First-principles data

crystal & symmetry & case & method & result \\
\hline
ordered Ga$_{0.875}$Al$_{0.125}$As & F$\bar{4}$3m, cubic & Fe$_{\mathrm{i}}$, alloy with an ordered atomic arrangement & DFT (r2SCAN) & Bader charge of the Fe atom (defect charge +2) 0.70 e; Bader charge of the Fe atom (defect charge +1) 0.46 e; Bader charge of the Fe atom (defect charge 0) 0.23 e \\
FeF$_{3}$(01$\bar{1}$2) surface at its five-coordinated site & - & top Fe atom (originally bonded to 5 F) carrying 1 acac (the surface has 1 F fewer), 1.33 nm² supercell & r²SCAN+rVV10 & Bader charge of the Fe atom 2.06 e; total Bader charge of the ligands -0.35 e; outward displacement of the Fe atom 0.19 Å; length of the Fe atom's shortest bond to the surface 1.93 Å; number of the Fe atom's remaining bonds to the surface 5 \\
clean α-Fe$_{2}$O$_{3}$(01$\bar{1}$2) & - & top Fe atom (originally bonded to 5 O) carrying 1 hfac (the surface has 1 H on its O atoms), 1.35 nm² supercell & r²SCAN+rVV10 & Bader charge of the Fe atom 1.85 e; total Bader charge of the ligands -0.78 e; outward displacement of the Fe atom 0.15 Å; length of the Fe atom's shortest bond to the surface 1.85 Å; number of the Fe atom's remaining bonds to the surface 5 \\
1T-hafnium disulfide & - & Fe$_{\mathrm{i}}$ & r²SCAN+rVV10 & Bader charge of the Fe atom (defect charge +3) 1.37 e; Bader charge of the Fe atom (defect charge +2) 1.18 e; Bader charge of the Fe atom (defect charge +1) 0.95 e; Bader charge of the Fe atom (defect charge 0) 0.68 e \\